Simulation summary

monoclinic ordered Zr0.5Ti0.5PdSi2 (Pm, #6), under biaxial strain of -2% in the (100) plane by SCAN -> density of electronic states g(E) within roughly 0.2 eV on either side of the Fermi level 0.287 states/eV per atom
cubic vanadium iron silicide (V2FeSi) (Fm-3m, #225) by DFT (PBEsol) (remark: not the ground state) -> density of electronic states g(E) within roughly 0.2 eV on either side of the Fermi level 1.182 states/eV per atom, ⟨vF⟩ 2.525 10⁵ m/s, spin polarisation near the Fermi level 10.61 %, largest single-site spin moment (m_max) 2.013 μ_B
monoclinic ordered Si0.5Sn0.5 (Cm, #8), under biaxial strain of -0.75% in the (001) plane by DFT-LDA -> density of electronic states g(E) within roughly 0.2 eV on either side of the Fermi level 0.061 states/eV per atom
WMo2C3 (P-6m2), -1% uniaxial strain along [1-100] by r2SCAN meta-GGA -> density of electronic states g(E) within roughly 0.2 eV on either side of the Fermi level 0.182 states/eV per atom, E(ε) − E(0) 1.953 meV per atom, uniaxial stress σ (positive in tension) -6.005 GPa
Au2Cu2In3Sn (Pmm2), -0.5% biaxial strain in the (001) plane by DFT (PBE) -> density of electronic states g(E) within roughly 0.2 eV on either side of the Fermi level 0.328 states/eV per atom, E(ε) − E(0) 0.308 meV per atom, mean biaxial stress (tension positive) -0.469 GPa
hexagonal titanium lead carbide (Ti2PbC) (P6_3/mmc, #194) by DFT (PBEsol) -> density of electronic states g(E) within roughly 0.2 eV on either side of the Fermi level 0.521 states/eV per atom
antiperovskite Sc3BPb by WC -> density of electronic states g(E) within roughly 0.2 eV on either side of the Fermi level 0.275 states/eV per atom
orthorhombic Ti-Nb compound Ti3Nb (Imm2, #44), under biaxial strain of -3% in the (100) plane by DFT (PBE) -> density of electronic states g(E) within roughly 0.2 eV on either side of the Fermi level 1.254 states/eV per atom, ⟨vF⟩ 2.786 10⁵ m/s, E(ε) − E(0) 27.46 meV per atom, mean biaxial stress (tension positive) -8.091 GPa
monoclinic vanadium zirconium titanium nitride (V2ZrTi2N5) (Cm, #8) by r2SCAN meta-GGA -> density of electronic states g(E) within roughly 0.2 eV on either side of the Fermi level 0.605 states/eV per atom
orthorhombic ordered Zr0.5Ti0.5Si (Pmn2_1, #31), under biaxial strain of -1.6% in the (001) plane by DFT (PBEsol) -> density of electronic states g(E) within roughly 0.2 eV on either side of the Fermi level 0.309 states/eV per atom
η-AuSn4 (Ccce, #68), (001)-plane biaxial strain: +1%, cell clamped out of plane by PBEsol+D3(BJ) -> density of electronic states g(E) within roughly 0.2 eV on either side of the Fermi level 0.465 states/eV per atom
hexagonal HfReS2Se2 (P-6m2, #187), under biaxial strain of +3.6% in the (0001) plane by DFT (PBE) -> density of electronic states g(E) within roughly 0.2 eV on either side of the Fermi level 0.356 states/eV per atom